GeHf2 (I4/mcm, #140), (101) surface, 4.1 Å film
functional: PBEsol
work function: 3.85 eV

Ag5Al3 (R3m), Ga substituting for Al (site 1 of 3), 1 in 12
functional: r2SCAN+rVV10
density of states N(E) averaged over approximately E_F ± 0.4 eV: 0.259 states/eV per atom